DFT results

r²SCAN predicts that the (011) facet of NbTaB₂ (Pmn2₁, orthorhombic) has a specific surface energy of 3.65 J/m2.

r2SCAN+rVV10 gives the (001) surface of NiRhBi4 (P21/c) (no spin) a specific surface energy of 0.53 J/m2.

r²SCAN gives the (331) facet of C15b Laves phase Ni₄MgCa a specific surface energy of 1.54 J/m2.

r²SCAN gives the (111) facet of HgCu₁₂Sr₅Si₆Se₂₄ (C2, monoclinic) a specific surface energy of 0.34 J/m2.

GGA-PBEsol predicts that the (111) facet of ThSr₂Si₄O₁₂ (P4/nbm, tetragonal) has a specific surface energy of 1.28 J/m2.

r²SCAN predicts that the (103) facet of Rh₂AcSi₂ (I4/mmm, tetragonal) has a specific surface energy of 1.20 J/m2.

r²SCAN predicts that the (112̄) facet of TaMgYSrO₆ (Pc, monoclinic) has a specific surface energy of 1.43 J/m2.

r2SCAN+rVV10 gives the (111) surface of Ac3AgS2 (Cmcm) a specific surface energy of 0.81 J/m2.

r2SCAN+rVV10 gives the (001) surface of Cs3Sr2Ta3O10 (I4/mmm) a specific surface energy of 0.10 J/m2.

r²SCAN predicts that the (110) facet of SnAl₂CdAs₄ (I4̄, tetragonal) (remark: may be polar) has a specific surface energy of 0.74 J/m2.

GGA-PBEsol predicts that the (010) facet of NiLa₄SrS₄ (Cmcm, orthorhombic) (treated as non-magnetic) has a specific surface energy of 0.43 J/m2.

r²SCAN gives the (201) surface of LiZnAlS3 (P21) a specific surface energy of 0.46 J/m2.

r²SCAN predicts that the (111) facet of SrK₂Br₄ (Pbam, orthorhombic) has a specific surface energy of 0.22 J/m2.

r²SCAN gives the (131) facet of Al₂W₃Si₄ (C2, monoclinic) a specific surface energy of 2.22 J/m2.

r²SCAN predicts that the (001) surface of YScO3 (Pnma) has a specific surface energy of 1.50 J/m2.

r²SCAN gives the (110) facet of AlGaSb₂ (I4̄2d, tetragonal) a specific surface energy of 0.60 J/m2.

r²SCAN predicts that the (101) surface of ZrCo2Si2 (P4/nmm) (no spin) (remark: perhaps lowered by a distortion) has a specific surface energy of 2.30 J/m2.

r²SCAN predicts that the (112̄3) facet of Ir₃WY₂ (R3̄m, rhombohedral) has a specific surface energy of 2.16 J/m2.

r²SCAN gives the (021) facet of PdMg₇Ca₂₄O₃₂ (C2/m, monoclinic) a specific surface energy of 1.41 J/m2.

r2SCAN+rVV10 predicts that the (13-1) surface of diopside (CaMgSi2O6) (C2/c) has a specific surface energy of 1.40 J/m2.

r²SCAN predicts that the (100) facet of Cu2Sb-type manganese aluminum germanide has a specific surface energy of 1.30 J/m2.

r²SCAN gives the (101) facet of In₈NiMg₂ (P4/mmm, tetragonal) (treated as non-magnetic) (remark: perhaps lowered by a distortion) a specific surface energy of 0.54 J/m2.

r²SCAN predicts that the (010) surface of PdPt5 (C2/m) has a specific surface energy of 1.91 J/m2.

r²SCAN predicts that the (210) facet of PdRaSi (P2₁3, cubic) has a specific surface energy of 0.81 J/m2.

r²SCAN predicts that the (001) surface of PdPtGaAl (P21) has a specific surface energy of 1.36 J/m2.

r²SCAN predicts that the (112̄0) facet of Al₃CrZr₂ (R3̄m, rhombohedral) has a specific surface energy of 1.86 J/m2.

r²SCAN gives the (101̄1) facet of Au₂Pt₃Mg₃B (P6̄2m, hexagonal) a specific surface energy of 1.28 J/m2.

r2SCAN+rVV10 predicts that the (101̄0) facet of Bi₃Zr₂Mg₃ (P6₃/mcm, hexagonal) has a specific surface energy of 0.46 J/m2.

r²SCAN predicts that the (224̄1) facet of Al₃Pt₂Er (P6/mmm, hexagonal) has a specific surface energy of 1.61 J/m2.

r2SCAN+rVV10 predicts that the (101) facet of In₅Tl₄NaSe₁₀ (I4/m, tetragonal) has a specific surface energy of 0.41 J/m2.

r2SCAN+rVV10 gives the (101) surface of Na2CdTe2 (Ibam) a specific surface energy of 0.37 J/m2.

r²SCAN predicts that the (010) facet of VLiSiO₄ (Pnma, orthorhombic) (remark: may be polar) has a specific surface energy of 1.18 J/m2.